First-principles data

Crystal	Symmetry	System	Method	Remark	Density of states at the Fermi level [states/(eV atom)]
TiSi2	Fddd, no. 70	randomly placed Ir atoms on Ti sites, concentration 36% on the titanium sublattice, 11.9 per 100 sites overall	r2SCAN on PBEsol geometries	a cell changed shape, which a film might not allow	0.31
HfN	Fm-3m	free-standing 2.99 nm thick (111) film, 23 atomic layers, both faces Hf-terminated	r²SCAN	a slightly lower magnetic state may exist	0.432
Rh	Fm-3m, no. 225	randomly placed In atoms on Rh sites, 2.9 defects per 100 lattice sites	GGA-PBEsol	-	1.2
Nb	Im-3m, no. 229	free-standing 1.82 nm thick (111) film, thickness of 19 atomic planes	RPBE on rescaled r2SCAN geometries	functionals differ widely on its moments	1.59